DFT results

## KBiSn2O6 (space group R3), lattice fixed to that of KBiTi2O6
HSE results
mean nearest-neighbor separation: 2.075 Å
average distance from the Sn site to the atoms in its nearest-neighbour shell: 2.003 Å

## SbSe2 (space group Pa-3)
PET-OMAD-S (machine-learned potential) results
remark: doubtful: it includes the strain energy of another functional's geometry
enthalpy of formation: 0.00 eV/atom

## Ru4Rh2NiAl7 (space group C2/m)
r²SCAN results
enthalpy of formation: -0.90 eV/atom

## orthorhombic FeS2, +2.4% [010] uniaxial strain
r²SCAN results
me*: 1.54 m_e